Calculated properties

| crystal | symmetry | case | method | result | measured |
|---|---|---|---|---|---|
| In2 K2 Te3 | C2/m | - | r2SCAN+rVV10 | D_calc 4.40 g cm⁻³; energy above the convex hull of competing phases -21 meV per atom; cohesive energy (E_coh) 2.97 eV per atom | - |
| D022 TaPd3 | I4/mmm | (111) surface | LDA | surface energy per unit area 2.57 J/m2 | - |
| Ti4NiBi2 | I4/mcm | (110) surface | RPBE | RPBE adsorption energy of O -2.718 eV; OOH adsorption energy using the revised PBE functional of Hammer, Hansen and Nørskov 2.84 eV; difference in adsorption energy (O minus OOH) calculated with the RPBE functional -5.56 eV | - |
| platinum(111) slab | - | - | r2SCAN | surface energy per unit area 1.68 J/m2 | Pt (Fm-3m): mean surface energy = 2.28 J/m² (polycrystal) |
| Au3 Y1 Zn2 | Pnma | - | r2SCAN | bulk elastic modulus 97 GPa | - |
| KAg2Te2 | P21/m | (010) surface | r2SCAN+rVV10 | surface energy per unit area 0.39 J/m2 | - |
| In1 N3 Zr4(0001) slab | P6₃/mmc | - | r2SCAN | surface energy per unit area 1.88 J/m2 | - |
| BiAsSe3 | R3m | - | the study of doping limits (r2SCAN+rVV10, against HSE06's band edges) | n-type pinning energy below the CBM 0.37 eV; lowest Fermi level attainable by p-type doping, referenced to the VBM 0.26 eV | - |
| MgZr2N3 | C2/m | (10-1) surface | r2SCAN | surface energy per unit area 1.38 J/m2 | - |
| Fe5 Pd1(010) slab | Cmmm | - | r2SCAN | oxygen adsorption energy calculated with the r²SCAN functional -1.14 eV; nitrogen adsorption energy calculated with the r²SCAN functional -1.19 eV; E_ads(N) − E_ads(O) (r2SCAN) -0.054 eV | - |
| Al2 Ge1 Se1(110) slab | I-42d | - | HSE06, as a correction to r2SCAN+rVV10 | ionization energy I from DFT-HSE06 5.45 eV; HSE06 electron affinity 3.66 eV | - |
| Ac1 Ni1 Sn1 | Pnma | - | r2SCAN | bulk elastic modulus 63 GPa | - |
| C2 Ga1 La2 Zn1 | Cm | - | r2SCAN | shear modulus μ 31 GPa; Young's modulus of elasticity 81.4 GPa | - |
| C1 Hf5 N4 | R-3m | isolated Pb impurity | r2SCAN | solution energy of Pb 4.82 eV; solution enthalpy ΔH_sol of Pb at the solid solubility limit 4.82 eV; Pb impurity relaxation volume Ω_rel 10.8 Å³ | - |
| Fe3 Ta4 | P6/mmm | - | r2SCAN+rVV10 | D_calc 14.26 g cm⁻³; energy above the convex hull of competing phases 15 meV per atom; cohesive energy (E_coh) 6.95 eV per atom; DOS at the Fermi level 0.69 per eV per atom | - |
| Mg2Ni4C | I41/amd | (101) surface, no spin | r2SCAN | surface energy per unit area 1.68 J/m2 | - |